{"formula": "magnesium mercury sulfide MgHg2S3", "sg": "Cmc2_1", "case": "(100) surface, 6.1 Å film", "xc": "SevenNet-0 (machine-learned potential)", "surface energy [J m-2]": 0.14}
{"formula": "Ta3Mo5", "sg": "I4mm", "case": "(100) surface, 9.0 Å film", "xc": "r2SCAN", "surface energy [J m-2]": 2.95}